Calculated properties

According to r²SCAN-D4//ωB97X-D3(BJ), the product-side complex of the gas-phase protolysis Ti(N(CH3)2)4 + HI = Ti(N(CH3)2)3I + HN(CH3)2 (S = 0) (remark: not checked against measurements) has a relative enthalpy at 298 K (vs. separated reactants) of -130.9 kJ/mol. According to PW6B95-D3(BJ)//ωB97X-D3(BJ), the product complex of the gas-phase reaction Mo(N(CH3)2)4 + Si(NH2)4 → Mo(NHSi(NH2)3)(N(CH3)2)3 + HN(CH3)2 (singlet; second reactant: a molecular model of an amino group; surface modeled: silicon nitride) (remark: not checked against measurements) has a relative enthalpy at 298 K (vs. separated reactants) of -28.7 kJ/mol. According to PBE0-D3(BJ)//ωB97X-D3(BJ), the reactant complex of the gas-phase protolysis RhCl3 + HBr → RhBrCl2 + HCl (singlet) (remark: not checked against measurements; a ground state's spin is unsure) has a relative enthalpy at 298 K (vs. separated reactants) of -50.8 kJ/mol. According to ωB97M-V//ωB97X-D3(BJ), the pre-reaction complex of the gas-phase protolysis Al(CH3)2Cl + CH3CH(CH3)OH → Al(CH3CH(CH3)O)(CH3)Cl + CH4 (S = 0) (remark: not checked against measurements) has a relative enthalpy at 298 K (vs. separated reactants) of -104.1 kJ/mol. According to ωB97M-V//ωB97X-D3(BJ), the entrance-channel complex of the gas-phase Co(CO)3 + HBr → CoHBr(CO)3 oxidative addition (S = 1/2) (remark: not checked against measurements) has a relative enthalpy at 298 K (vs. separated reactants) of -18.1 kJ/mol. At the PBE0-D3(BJ)//ωB97X-D3(BJ) level, the product complex of the gas-phase ligand exchange PtH(CH3)(cod) + AlH3 → PtH2(cod) + AlH2(CH3) (singlet; cod: 1,5-cyclooctadiene) (remark: not checked against measurements) shows a relative enthalpy at 298 K (vs. separated reactants) of -174.4 kJ/mol. At the PBE0-D3(BJ)//ωB97X-D3(BJ) level, the entrance-channel complex of the gas-phase CoCl2 + N2H4 → Co(NH2)2Cl2 oxidative addition (total spin 3/2) (remark: not checked against measurements) shows a relative enthalpy at 298 K (vs. separated reactants) of -125.0 kJ/mol. At the PW6B95-D3(BJ)//ωB97X-D3(BJ) level, the initial complex formed between AlH(CH3)Cl and HCl in the gas phase before protolytic cleavage to AlHCl2 and CH4 (S = 0) (remark: not checked against measurements) shows a relative enthalpy at 298 K (vs. separated reactants) of -28.2 kJ/mol.